Within rVV10, C9H5N in P-1 is found to have a computed smallest direct gap of 2.851 eV.

Within HISS, cubic KNbO3 (under uniaxial strain of +0.5% in the [001] direction) is found to have a computed band gap of 3.52 eV.

Within PBEsol, Cr3CoAl4 in P4/mmm is found to have a reflectance at 589 nm of 53.77 %, a refractive index at 589 nm of 3.142, an extinction coefficient at 589 nm of 3.167, a refractive index at 193 nm of 2.605 and an extinction coefficient at 193 nm of 2.289.

K4Sn4As2BiSb in I4mm was studied in PBEsol, where its lowest optical phonon at the zone centre (negative if imaginary) equals -39.77 cm⁻¹.

Within r2SCAN, Hf3CdC2 in P63/mmc (ε_biax = +1.6% in the (11-20) plane) is found to have a volume of 16.2 Å³ per atom.

Rb2MgBr2Cl2 in I4/mmm (at the lattice parameters of Cs2MgBr2Cl2) was studied in r2SCAN, where its computed band gap equals 4.79 eV.

Within rev-vdW-DF2, CaAu2GeS2Se2 in C2 (+2.4% biaxial strain in the (100) plane, other dimensions held) is found to have an electron effective mass of 0.35 electron masses.

MnTe in P63/mmc (ε_biax = -1% in the (0001) plane) was studied in PBEsol, where its lattice constant a equals 3.950 Å, its density equals 7.132 g/cm³, its mean distance to the nearest neighbour equals 2.770 Å, its shortest distance from Te to its first shell of neighbours equals 2.770 Å, its longest distance from Te to its first shell of neighbours equals 2.770 Å and its strain normal to the (0001) plane equals 0.860 %. As measured, unstrained MnTe (NiAs type, P63/mmc) has a = 4.132, c = 6.712 Å. As measured, unstrained MnTe (hexagonal, P63/mmc) has a density of 6 g/cm³ (298 K).